Compound; Symmetry; System; Theory; Remark; Energy of formation [eV]
Ge₂Sb₄S₃Te₅; Cm, No. 8; neutral S(Sb) (next to 3 S and 3 Te), 42-atom simulation cell, with respect to the elemental phases; PET-MAD-S 1.6 (machine-learned potential); doubtful: it includes the strain energy of another functional's geometry; 1.2
Mg₂Cd₂S₃Te; R3m, No. 160; neutral V(S) (next to 3 Cd and 1 Mg), 32-atom simulation cell, with respect to the elemental phases; PET-OMat-S (machine-learned potential); -; 3.2
Sc2In3; P4/m; neutral In-on-Sc antisite, 30-atom cell, Sc-rich; HSE06; doubtful: it includes the strain energy of another functional's geometry; 2.2
Sc₂IrAg; Fm3̄m, No. 225; neutral Ag(Sc), 32-atom simulation cell, with respect to the elemental phases; r²SCAN; doubtful; 1.6
Zr5BSn3; P63/mcm; neutral Sn vacancy, 36-atom cell, from the pure elements; HSE06; doubtful: it includes the strain energy of another functional's geometry; 3.9
Hf₂AlN; R3̄m, No. 166; neutral V(Hf), 28-atom simulation cell, with respect to the elemental phases; PBEsol; -; 2.8
La2Ni2GeSi; P4mm; neutral Ni-on-Ge antisite, 24-atom cell, from the pure elements; MS2; doubtful: it includes the strain energy of another functional's geometry; 2.2
FeGaAl; I4mm, No. 107; neutral V(Fe), 27-atom simulation cell, with respect to the elemental phases; PBEsol; -; 1.3
Mg₃AgCu₂; P4/mmm, No. 123; neutral Cᵢ, 24-atom simulation cell, with respect to the elemental phases; PET-OMAD-S (machine-learned potential); -; 1.8
Pt₂Se₃Te; P3m1, No. 156; neutral Pt(Te) (site 2 of 2), 36-atom simulation cell, with respect to the elemental phases; LDA; doubtful: it includes the strain energy of another functional's geometry; 1.4
La₈Ge₅Bi; I4̄, No. 82; neutral V(Ge) (site 1 of 2), 28-atom simulation cell, with respect to the elemental phases; LDA; doubtful: it includes the strain energy of another functional's geometry; 2.8
Cs3RbK2Bi2; P3m1; neutral K vacancy (9-fold site), 32-atom cell, from the pure elements; r²SCAN; -; 1.3